| Compound | Space group | Functional | Remark | Energy relative to the fluorite phase [meV per atom] |
|---|---|---|---|---|
| t-ZrO2 | - | rigid-ion Morse (force field) | - | 0.00 |
| monoclinic HfO2 | No. 14 | WC | doubtful: it includes the strain energy of another functional's geometry | -69.45 |